unsupported 8-cation-layer (101) slab cleaved from ferroelectric o-HfO2 (Pca21), polar axis c, with 1 × (O replaced by 2 Cl) on each face per 36 Å² cell, faces named by its polarization as cut
functional: r²SCAN+rVV10
remark: not checked against measurements; the film left that phase as it relaxed, and what it became depends on the search
effective co-ordination number of cation layer 1, counting inwards from the face with positive bound polarisation charge: 5.8
effective co-ordination number of cation layer 2, counting inwards from the face with positive bound polarisation charge: 6.3
effective co-ordination number of cation layer 3, counting inwards from the face with positive bound polarisation charge: 6.8
effective co-ordination number of cation layer 4, counting inwards from the face with positive bound polarisation charge: 6.8
effective co-ordination number of cation layer 5, counting inwards from the face with positive bound polarisation charge: 6.8
effective co-ordination number of cation layer 6, counting inwards from the face with positive bound polarisation charge: 6.8

suspended 8-cation-layer-thick TiO2 membrane cut parallel to the (100) plane of anatase (I41/amd), in-plane lattice relaxed, with areas as cut, bare
functional: r²SCAN+rVV10
remark: not checked against measurements
effective co-ordination number of cation layer 1, counting inwards from each face and averaging the two: 4.5
effective co-ordination number of cation layer 2, counting inwards from each face and averaging the two: 5.7
effective co-ordination number of cation layer 3, counting inwards from each face and averaging the two: 5.9
effective co-ordination number of cation layer 4, counting inwards from each face and averaging the two: 5.9

a free-standing (111) film of 5 cation layers cut from cubic P-43m ZrO2, at -1.5% biaxial strain, bare, held to its symmetry
functional: r²SCAN+rVV10
remark: not checked against measurements; keeps its phase only while its symmetry is held
effective co-ordination number of cation layer 1, counting inwards from the face with positive bound polarisation charge: 6.6
effective co-ordination number of cation layer 2, counting inwards from the face with positive bound polarisation charge: 7.5
effective co-ordination number of cation layer 3, counting inwards from the face with positive bound polarisation charge: 7.4
effective co-ordination number of cation layer 4, counting inwards from the face with positive bound polarisation charge: 7.4
effective co-ordination number of cation layer 5, counting inwards from the face with positive bound polarisation charge: 6.6

m-Hf0.5Zr0.5O2 (001) slab in vacuum (P21/c, 6 cation layers), Hf and Zr in alternate planes, with 3 H2O taken up on each face per 27 Å² cell
functional: r²SCAN+rVV10
remark: not checked against measurements; some molecules are loosely bound and turn easily; sensitive to the arrangement of H
effective co-ordination number of cation layer 1, counting inwards from the face whose vacuum level is higher: 7.1
effective co-ordination number of cation layer 2, counting inwards from the face whose vacuum level is higher: 6.7
effective co-ordination number of cation layer 3, counting inwards from the face whose vacuum level is higher: 6.8
effective co-ordination number of cation layer 4, counting inwards from the face whose vacuum level is higher: 6.8
effective co-ordination number of cation layer 5, counting inwards from the face whose vacuum level is higher: 6.7
effective co-ordination number of cation layer 6, counting inwards from the face whose vacuum level is higher: 6.4

substrate-free alpha-Al2O3 film (R-3c corundum) with (11-20) orientation and 6 layers of cations, indexed on a 4.8 × 4.8 × 13.0 Å cell, with 1 × (O replaced by 2 F) on each face per 36 Å² cell
functional: r²SCAN+rVV10
remark: not checked against measurements
effective co-ordination number of cation layer 1, counting inwards from each face and averaging the two: 5.3
effective co-ordination number of cation layer 2, counting inwards from each face and averaging the two: 5.8
effective co-ordination number of cation layer 3, counting inwards from each face and averaging the two: 5.8

substrate-free film of 9 cation planes cut parallel to (100) from a halite-type AlN crystal (Fm-3m), bare
functional: r²SCAN+rVV10
remark: not checked against measurements
effective co-ordination number of cation layer 1, counting inwards from each face and averaging the two: 5.0
effective co-ordination number of cation layer 2, counting inwards from each face and averaging the two: 6.0
effective co-ordination number of cation layer 3, counting inwards from each face and averaging the two: 6.0
effective co-ordination number of cation layer 4, counting inwards from each face and averaging the two: 6.0
effective co-ordination number of cation layer 5, counting inwards from each face and averaging the two: 6.0

substrate-free film of 16 cation planes cut parallel to (110) from a halite-type MgO crystal (Fm-3m), bare
functional: r²SCAN+rVV10
remark: not checked against measurements
effective co-ordination number of cation layer 1, counting inwards from each face and averaging the two: 3.9
effective co-ordination number of cation layer 2, counting inwards from each face and averaging the two: 5.9
effective co-ordination number of cation layer 3, counting inwards from each face and averaging the two: 6.0
effective co-ordination number of cation layer 4, counting inwards from each face and averaging the two: 6.0
effective co-ordination number of cation layer 5, counting inwards from each face and averaging the two: 6.0
effective co-ordination number of cation layer 6, counting inwards from each face and averaging the two: 6.0

free-standing fluorite-type CeO2 (Fm-3m) nanosheet with (110) faces and 3 cation layers, bare
functional: r²SCAN+rVV10
remark: not checked against measurements
effective co-ordination number of cation layer 1, counting inwards from each face and averaging the two: 6.0
effective co-ordination number of cation layer 2, counting inwards from each face and averaging the two: 8.0

free-standing rutile (P42/mnm) GeO2(110) slab with 3 cation layers, bare
functional: r²SCAN+rVV10
remark: not checked against measurements
effective co-ordination number of cation layer 1, counting inwards from each face and averaging the two: 5.3
effective co-ordination number of cation layer 2, counting inwards from each face and averaging the two: 6.0

substrate-free film of 5 cation planes cut parallel to (110) from a halite-type ZnO crystal (Fm-3m), bare
functional: r²SCAN+rVV10
remark: not checked against measurements
effective co-ordination number of cation layer 1, counting inwards from each face and averaging the two: 3.9
effective co-ordination number of cation layer 2, counting inwards from each face and averaging the two: 5.8
effective co-ordination number of cation layer 3, counting inwards from each face and averaging the two: 6.0

free-standing β-Ga2O3 (010) slab (C2/m phase) with 3 cation layers, indexed on a 12.2 × 3.0 × 5.8 Å cell, bare
functional: r²SCAN+rVV10
remark: not checked against measurements; the film left that phase as it relaxed, and what it became depends on the search
effective co-ordination number of cation layer 1, counting inwards from each face and averaging the two: 3.7
effective co-ordination number of cation layer 2, counting inwards from each face and averaging the two: 4.3

wurtzite GaN (0001) slab model (space group P63mc, 4 cation layers, no substrate), 2×2 cell, with 3 × (F⁻ added on the positive face and H⁺ added on the negative face) per 35 Å² cell
functional: r²SCAN+rVV10
remark: not checked against measurements
effective co-ordination number of cation layer 1, counting inwards from the face with positive bound polarisation charge: 4.2
effective co-ordination number of cation layer 2, counting inwards from the face with positive bound polarisation charge: 4.0
effective co-ordination number of cation layer 3, counting inwards from the face with positive bound polarisation charge: 4.0
effective co-ordination number of cation layer 4, counting inwards from the face with positive bound polarisation charge: 4.0

free-standing (10-11) film of 3 cation layers cut from hexagonal (P-3m1) La2O3, indexed on a 3.9 × 3.9 × 6.1 Å cell, bare
functional: r²SCAN+rVV10
remark: not checked against measurements; the film left that phase as it relaxed, and what it became depends on the search
effective co-ordination number of cation layer 1, counting inwards from the face whose vacuum level is higher: 5.4
effective co-ordination number of cation layer 2, counting inwards from the face whose vacuum level is higher: 6.4
effective co-ordination number of cation layer 3, counting inwards from the face whose vacuum level is higher: 4.3